Simulation summary

bare Rh(111), C atom (in C5H5; bonded to H and 2 C, and to Rh of the surface; one of 5 alike) of reacted MgCp2 (split into C5H5Mg (on Rh) and C5H5 (on Rh)), coverage 1.01 per nm² / RPBE ΔSCF on r²SCAN+rVV10 geometries (remark: its lab check passed, but had no case like this; other products may be lower) / core-level C 1s binding energy (from the Fermi level, calibrated to one measured line) 284.11 eV
amorphous oxide with a metal composition of In:Ga:Zn = 2:1:1, In atom (neighbours O at 2.02, 2.08, 2.12, 2.13 and 2.15 Å; nearest metal In at 3.12 Å), defect-free, quenched sample 7 / r²SCAN ΔSCF (remark: not checked against measurements; a learned potential made the glass) / core-level In 3d binding-energy shift (relative to its element's mean in the defect-free film) -0.12 eV
GaAs, Mg interstitial, charge +2 / r2SCAN / distance from Mg to As (the 4 nearest As) 2.54 Å / stretching force constant between Mg and As (the 4 nearest As) 4.4 eV/Å² / distance from Mg to Ga (the 6 nearest Ga) 2.96 Å / stretching force constant between Mg and Ga (the 6 nearest Ga) 1.7 eV/Å²
adsorbate-free Ru(0001), surface Ru atom (bonded to 9 Ru, and to 2 C of the adsorbate; 0.1 Å above the adsorbate-free surface's top heavy atom) beside the adsorbed product of the step Pt(MeCp)Me3 → C9H15Pt* + H* (Pt(MeCp)Me3 dissociates at a C-H bond of the ring's methyl), coverage 0.99 per nm² / r²SCAN+rVV10 (remark: the product may have lower forms) / shortest bond length Ru-Ru 2.66 Å / longest bond length Ru-Ru 2.74 Å / shortest bond length Ru-C (to the adsorbate) 2.32 Å / longest bond length Ru-C (to the adsorbate) 2.33 Å
interstitial O atom near the interface of a Si4O5N2 layer on Si(001), 5.0 Å into the amorphous Si4O5N2 from interface 2, bonded to 1 N + 1 Si at charge 0, bonded to 2 Si at charge -2 / HISS (remark: one site in one model; not converged with the cell's size; its depth differs with its charge; the same calculation in HSE06 missed its lab check) / effective correlation energy U (charge -1) -0.49 eV
gaseous La(SiH3)Cl2, name: dichloro(silyl)lanthanum / ωB97M-V without VV10//ωB97X-D3(BJ) / dipole moment 4.85 D
LuCuAs2 in No. 129, r2SCAN structure / PBEsol + Boltzmann transport with a constant mean free path (remark: not checked against measurements) / transverse orbital magnetoresistance Δρ/ρ (averaged over three axes, with field times mean free path at 100 T nm) 2.5 % / transverse orbital magnetoresistance Δρ/ρ (averaged over three axes, with field times mean free path at 1000 T nm) 77 % / longitudinal orbital magnetoresistance Δρ/ρ (averaged over three axes, with field times mean free path at 100 T nm) 1.5 % / longitudinal orbital magnetoresistance Δρ/ρ (averaged over three axes, with field times mean free path at 1000 T nm) 19 %
α-AlF3(01-12) with one added AlF3 unit, reaction Al* + 3 F* + 3 SiBr4(g) → AlBr3(g) + 3 SiFBr3(g) at the added Al atom (originally bonded to 5 F), 1.92 nm² cell / ωB97M-V//r²SCAN+rVV10 (remark: r2SCAN+rVV10 missed its lab check on which materials etch) / overall reaction energy per atom removed 2.37 eV
AlMe3 adsorbed on hydroxylated tetragonal SrTiO3(001), SrO-ended, with 3.3 OH that bridge two Sr and 3.3 lattice OH per nm², coverage 0.83 per nm², intact / r²SCAN+rVV10 (remark: not checked against measurements; the real surface's reconstruction is left out; the surface is metastable, as it has a lower form; a bond of the surface opens) / adsorption energy (against half a free Al2Me6 molecule) -2.07 eV
InCl3 adsorbed on bare Ir(111), coverage 0.98 per nm², intact / vdW-DF2 (remark: the same calculation in r2SCAN+rVV10 missed its lab check; counts from the monomer, though the vapour can be largely dimers; at best metastable, as a reacted form is lower in r2SCAN+rVV10) / adsorption energy (negative if bound) -1.94 eV
Mg2Tl in No. 189, r2SCAN structure / LAK + Boltzmann transport with a constant mean free path (remark: the same calculation in r2SCAN missed its lab check) / apparent carrier density from the size of the mean Hall coefficient at 295 K 5.54 ×10²² cm⁻³ / Hall mobility at 295 K per nm of mean free path 0.757 cm²/(V s)
conversion of the ring species cyclo[C(CCH)CHCH(O)CHCHCH]* to cyclo[C(CC)CHCH(O)CHCHCH]* with release of H* onto Mo(111) / r²SCAN+rVV10//rev-vdW-DF2 (remark: not checked against measurements) / reaction energy (each species adsorbed separately) -0.64 eV
near-interface oxygen vacancy in a-Al2O3/a-InGaZn4O7, 3.7 Å into the amorphous InGaZn4O7 from interface 1, at a site bonded to 1 In + 3 Zn, Fermi level at the VBM of amorphous InGaZn4O7, against O2 molecules / r2SCAN (remark: one site in one model; not checked against measurements) / formation energy (charge +1) 2.52 eV / formation energy (charge 0) 3.35 eV
pristine NiSi(010) in the Pnma setting with b as the smallest lattice parameter, Si atom (in SiH2; bonded to 2 H, and to 2 Si and Ni of the surface) of reacted SiH3 (split into SiH2 (on Ni and Si) and H (on Si)), coverage 0.89 per nm² / RPBE ΔSCF on r²SCAN+rVV10 geometries (remark: its lab check passed, but had no case like this; the thin slab distorts; the surface is metastable, as it has a lower form; other products may be lower) / core-level Si 2p3/2 binding energy (from the Fermi level, calibrated to one measured line) 99.50 eV / core-level Si 2p3/2 binding-energy shift (relative to the substrate's own line) -0.17 eV
amorphous oxide with a metal composition of In:Ga:Zn = 2:2:1, O atom (bonded to 2 Ga and 1 Zn; 2.89 Å from the defect) at interstitial H (charge -1; as a hydroxyl; nearest metals Ga at 2.3 Å, In at 2.7 Å, Ga at 2.9 Å, In at 2.9 Å and Ga at 2.9 Å) / r2SCAN (remark: such values missed their lab check; a learned potential made the glass; metals trap two of the electrons, and in HSE06 such forms are almost never as stable as charge +1) / quadrupole coupling C_Q of ¹⁷O 5.90 MHz / field-gradient asymmetry η 0.35
amorphous oxide with a metal composition of In:Ga:Zn = 5:1:6, Zn atom (with a share of the trapped electrons; neighbours O at 1.97, 1.97 and 2.00 Å; nearest metal In at 2.56 Å; 2.48 Å from the defect) at an O vacancy holding one H (charge -1; as H on metal; the missing O was bonded to 2 In and 2 Zn; nearest metals Zn at 1.9 Å, In at 2.1 Å, In at 2.1 Å, Zn at 2.5 Å and In at 3.2 Å) / r2SCAN (remark: not checked against measurements; a learned potential made the glass; it may ionize in a larger cell; metals trap two of the electrons, and in HSE06 such forms are almost never as stable as charge +1; without the cell's charged background, about 0.2 eV higher per unit of positive charge; with the core hole its sign may differ) / initial-state Zn 1s binding-energy shift (relative to its element's mean in the defect-free film) 0.67 eV / initial-state Zn 1s binding-energy shift (relative to the same atom without the defect) 0.60 eV
reaction Si(CH3)2(OCH(CH2N(CH3)2)(CH3))* → dmap* + Si(CH3)2* on Cu(111), dmap: 1-dimethylamino-2-propoxide / rev-vdW-DF2 / O-Si distance in the transition state (breaking bond) 2.71 Å / magnitude of the transition state's imaginary frequency (rigid slab) 98 cm-1 / net Bader charge on the adsorbate in the transition state -0.23 e / zero-point correction to the forward barrier -0.06 eV
substrate-free ZrO2 film with a thickness of 6 cation layers, cut parallel to the (001) plane of the polar Pca21 crystal, polar axis c, 1×2 cell, with 2 × (OH⁻ added on the positive face and H⁺ added on the negative face), doped with 1 Ge for Zr per 53 Å² cell, dopants in the outermost cation layer at the polarization's negative face / PBEsol on r²SCAN+rVV10 geometries (remark: the same calculation in r2SCAN+rVV10 missed its lab check) / segregation energy from the film's middle (negative if favorable) -1.398 eV per Ge
CHCHCHC* on Co/Si-terminated CoSi(100) / rev-vdW-DF2 / net Bader charge on the adsorbate -2.36 e / work function change on adsorption (one adsorbate per 1.17 nm²) -0.28 eV / highest harmonic wavenumber of the adsorbate 3048 cm-1
amorphous oxide with a metal composition of In:Ga:Zn = 1:2:1, O atom (bonded to 1 In, 1 Ga and 1 Zn; 3.19 Å from the defect) at an O vacancy holding one H (charge -1; as H on metal; the missing O was bonded to 2 In and 1 Ga; nearest metals Ga at 1.6 Å, In at 1.9 Å, In at 2.3 Å, In at 3.2 Å and Zn at 3.3 Å) / HSE06 on r²SCAN geometries (remark: such values missed their lab check; a learned potential made the glass; metals trap two of the electrons, and in HSE06 such forms are almost never as stable as charge +1; the sign means little, as η is near 1) / quadrupole coupling C_Q of ¹⁷O -4.79 MHz
amorphous oxide with a metal composition of In:Ga:Zn = 1:4:1, H atom (neighbours Ga at 1.67 Å (which has 4 O), Ga at 1.72 Å (4 O); nearest O at 2.49 and 2.55 Å) at an O vacancy holding two H (charge +2; as one H on metal and a hydroxyl; the missing O was bonded to 1 In and 2 Ga; nearest metals Ga at 1.6 Å, Ga at 2.0 Å, In at 2.6 Å, Ga at 3.2 Å and Ga at 3.3 Å) / r2SCAN (remark: such values missed their lab check, which had only other elements; a learned potential made the glass) / quadrupole coupling C_Q of ²H 0.100 MHz / field-gradient asymmetry η 0.03
scission of chemisorbed COH into adsorbed CO and adsorbed H on CsCl-type RuSi(110) with Ru/Si termination / optB88-vdW//rev-vdW-DF2 (remark: not checked against measurements) / reaction energy (each species adsorbed separately) -1.30 eV
InGaZnO4 in No. 10, complex formed by an O vacancy and N replacing O, Ga and Zn ordered in rows, charge 0, spin 1/2, on the O site with 2 Ga and 2 Zn at a mean 1.99 Å and the O site with 2 Ga and 2 Zn at a mean 2.03 Å, about C1 symmetry, nucleus: O with 2 Ga at 1.88 to 2.07 Å and 2 Zn at 2.02 to 2.04 Å, 2.07 Å from the atom with the most spin / r²SCAN on HSE06 geometries (remark: this charge is never the stable one; in a test radical the isotropic part was over 25% off the all-electron value) / isotropic ¹⁷O hyperfine coupling a -60.2 MHz / axial ¹⁷O hyperfine coupling b (A∥ = a + 2b) -9.00 MHz
gas-phase reaction MoOCl4 + Si(OH)2(OSiH3)2 → MoO(OSi(OH)(OSiH3)2)Cl3 + HCl, second reactant: a molecular model of a geminal silanol; surface modeled: silica / PW6B95-D3(BJ)//ωB97X-D3(BJ) (remark: not checked against measurements; the new group bends back onto the metal, which a surface may not allow) / reaction enthalpy at 298 K -41.5 kJ/mol
α-Ga2O3 in No. 167, Pd replacing Ga / r2SCAN / distance from the Pd atom to its nearest neighbour, O (charge +1) 2.00 Å / displacement of the Pd atom from the lattice site (charge +1) 0.16 Å / distance from the Pd atom to its nearest neighbour, O (charge 0) 2.02 Å / displacement of the Pd atom from the lattice site (charge 0) 0.09 Å / distance from the Pd atom to its nearest neighbour, O (charge -1) 2.12 Å / displacement of the Pd atom from the lattice site (charge -1) 0.01 Å
gas-phase reaction e + HfCl3Br → HfCl3 + Br⁺ + 2e / r²SCAN-D4//ωB97X-D3(BJ) (remark: not checked against measurements) / thermochemical threshold energy at 0 K 16.39 eV
gaseous CoO(CO)2(NO) / ωB97X-D3(BJ) (remark: spin-contaminated; a species has a lower, rearranged form) / dipole moment 3.62 D
YAu2Si2 in I4/mmm, (101) top surface, current in that plane and perpendicular to [010], single crystal with fully diffuse surfaces / r²SCAN + a Boltzmann size-effect model (remark: not checked against measurements; its bulk resistivity comes from a calculation that missed its lab check) / square-wire resistivity at 295 K (5 nm wide) 46.5 μΩ cm / square-wire resistivity at 295 K (10 nm wide) 32.1 μΩ cm / square-wire resistivity at 295 K (20 nm wide) 24.8 μΩ cm
bimolecular gas-phase exchange SiH2Cl2 + SiH3N(CH3)2 → SiHCl2N(CH3)2 + SiH4 / transition-state theory with Eckart tunneling on CCSD(T)//ωB97X-D3(BJ) (remark: not checked against measurements; part of the path wasn't followed, so the barrier may be higher) / log10 of the rate constant in cm³ molecule⁻¹ s⁻¹ (100 °C, high-pressure limit) -26.8 / log10 of the rate constant in cm³ molecule⁻¹ s⁻¹ (200 °C, high-pressure limit) -24.5 / log10 of the rate constant in cm³ molecule⁻¹ s⁻¹ (300 °C, high-pressure limit) -22.9 / log10 of the rate constant in cm³ molecule⁻¹ s⁻¹ (400 °C, high-pressure limit) -21.8
otherwise H-covered Ge(110), reaction H2S(g) → SH* + H* (dissociative adsorption) at two bonded surface atoms (bare Ge and bare Ge), 1.36 nm² cell / transition-state theory on HSE06-D3(BJ)//r²SCAN+rVV10 with a ωB97M-V cluster correction (remark: r2SCAN+rVV10 missed its lab check on barriers) / log10 of the rate of crossing the barrier in s⁻¹ (from the gas at 1 Torr, per free site, 300 °C) 2.2 / log10 of the rate of crossing the barrier in s⁻¹ (from the gas at 1 Torr, per free site, 400 °C) 2.2 / log10 of the rate of crossing the barrier in s⁻¹ (from the gas at 1 Torr, per free site, 500 °C) 2.2 / log10 of the rate constant of crossing the barrier in s⁻¹ (from the adsorbed state, 300 °C) 6.9 / log10 of the rate constant of crossing the barrier in s⁻¹ (from the adsorbed state, 400 °C) 7.7 / log10 of the rate constant of crossing the barrier in s⁻¹ (from the adsorbed state, 500 °C) 8.4
MoSi2 in No. 139, C11b structure, in compression along [100], other stresses relaxed / r2SCAN (remark: past the first instability in r2SCAN) / strain energy (at 17% compressive strain) 476.2 meV/atom / strain energy (at 18% compressive strain) 493.0 meV/atom
the gas-phase reaction BEtCl2 → BCl2 + Et / a collision-limit estimate on ωB97M(2)//PBE0-D3(BJ) (remark: not checked against measurements) / log10 of an upper bound on the high-pressure rate constant in s⁻¹ (200 °C) -28.4 / log10 of an upper bound on the high-pressure rate constant in s⁻¹ (300 °C) -20.0 / log10 of an upper bound on the high-pressure rate constant in s⁻¹ (400 °C) -14.2